DFT results

## amorphous Si3N4 with 4.3 F and 4.3 NH per nm², Cl atom (bonded to Zr; one of 4 alike) of intact adsorbed ZrCl4, coverage 0.86 per nm²
HSE06 ΔSCF on r2SCAN+rVV10 geometries results
remark: its lab check passed, but had no case like this; one small patch, and a learned potential made the glass; the surface is metastable, as it has a lower form
Cl 2p3/2 core ionization energy (relative to the vacuum level of the surface with no adsorbate, calibrated using one experimental peak): 203.89 eV